Formula; Space group; System; Theory; Remark; Result
PtPd4Cu4; I4/mmm; neutral Cu vacancy, 27-atom cell; r²SCAN; -; density of states within about 0.4 eV of the Fermi energy 0.950 states/eV per atom
Sr2CuO2Cl2; I4/mmm, tetragonal; I incorporated on the Cl sublattice (ICl), 1 of 10 replaced; rev-vdW-DF2; -; density of states within about 0.4 eV of the Fermi energy 0.130 states/eV per atom
WMo2CrN4; P3m1; -; HISS; doubtful: the average over energy may be far from the value at the Fermi level itself, and can even change the other way; density of states within about 0.4 eV of the Fermi energy 0.243 states/eV per atom
LuCu2Si2; I4/mmm, tetragonal; neutral Si-site vacancy (VSi), simulation box of 25 atoms; GGA-PBEsol; -; density of states within about 0.4 eV of the Fermi energy 0.298 states/eV per atom
La2Rh5B4; Fmmm, orthorhombic; Co incorporated on the Rh sublattice (CoRh) (site 1 of 3), 1 of 15 replaced; r2SCAN+rVV10; -; density of states within about 0.4 eV of the Fermi energy 0.337 states/eV per atom
MgTiCu4; F-43m; -; v2-sregTM; -; density of states within about 0.4 eV of the Fermi energy 0.665 states/eV per atom
AlB2-type UB2; -; -; GGA-PBEsol; -; density of states within about 0.4 eV of the Fermi energy 0.966 states/eV per atom
TiPdGe; P-62m, hexagonal; Nb incorporated on the Pd sublattice (NbPd), 5.56% Nb doping; HSE; -; density of states within about 0.4 eV of the Fermi energy 0.370 states/eV per atom
Zr3B4; Immm, orthorhombic; neutral Zr-site vacancy (VZr) (12-fold site), simulation box of 35 atoms; HSE; -; density of states within about 0.4 eV of the Fermi energy 0.407 states/eV per atom
Pt2Al3; P-3m1, trigonal; Zn incorporated on the Pt sublattice (ZnPt), 5.56% Zn doping; HSE12s; -; density of states within about 0.4 eV of the Fermi energy 0.150 states/eV per atom
Sr3Zn2Sn2; C2/m, monoclinic; -; BEEF-vdW; -; density of states within about 0.4 eV of the Fermi energy 0.496 states/eV per atom
UCoAs2; P4/nmm, tetragonal; neutral N interstitial defect (N(i)), simulation box of 32 atoms; BEEF-vdW; -; "density of states within about 0.4 eV of the Fermi energy 1.329 states/eV per atom; near-EF spin polarization 53.28 %; net μ_spin per cell 17.52 μB; largest local spin magnetic moment μ_spin 1.683 μB"
ordered Ge1.75Si0.25C; P3m1, trigonal; neutral C-site vacancy (VC) (site 1 of 4), simulation box of 36 atoms; BEEF-vdW; -; density of states within about 0.4 eV of the Fermi energy 0.167 states/eV per atom
cubic Laves phase TiCr2; -; -; HSE; -; density of states within about 0.4 eV of the Fermi energy 0.392 states/eV per atom
TaW4N5; P-6m2, hexagonal; neutral W-site vacancy (VW) (site 1 of 2), simulation box of 40 atoms; GGA-PBEsol; -; density of states within about 0.4 eV of the Fermi energy 0.360 states/eV per atom
MoNiB2; P2_1/m, monoclinic; neutral Ni-site vacancy (VNi), simulation box of 32 atoms; HISS; -; density of states within about 0.4 eV of the Fermi energy 0.203 states/eV per atom